Simulation summary

* Ga2AlPAs2 (space group P3m1), (11-20) facet, film thickness 8.0 Å: PET-OMAD-S (machine-learned potential) γ_surf 0.74 J/m²
* W-Co-Al compound WCoAl (space group P3_112), (0001) facet, film thickness 8.5 Å: PBE electron work function 4.55 eV
* chalcopyrite CuGaSe2, (110) facet, film thickness 4.0 Å: PBE+D3(BJ) E_vac − E_VBM 5.55 eV
* Mg-Al compound MgAl (space group R-3m), (11-20) facet, film thickness 9.2 Å: r2SCAN electron work function 3.55 eV